LAK on r²SCAN geometries predicts that an O atom (bonded to 1 In and 2 Ga at 1.82 to 2.07 Å) in amorphous InGaZnO4 of low density (5.24 g/cm³) (defect-free, quenched sample 5) (remark: such values missed their lab check; a learned potential made the glass) has a C_Q(¹⁷O) of 5.33 MHz. transition-state theory on HSE06-D3(BJ)//r²SCAN+rVV10 gives the reaction O-H* + AlMe3 → O-AlMe2* + CH4 (AlMe3 = trimethylaluminium) on methylated amorphous SiO2 with 2.8 Si-CH3/nm² and 1.4 OH/nm² (model of SiOCH) (10 Pa gas pressure, 1.45 nm² cell) (remark: not checked against measurements; one patch of a glass that a learned potential made; the slab may have a lower form) a −k_B d ln k_des/d(1/T) of the gaseous product at 250 °C of 0.06 eV and a decadic logarithm of the rate constant for release of the gaseous product from the surface in s⁻¹ at 250 °C of 12.8.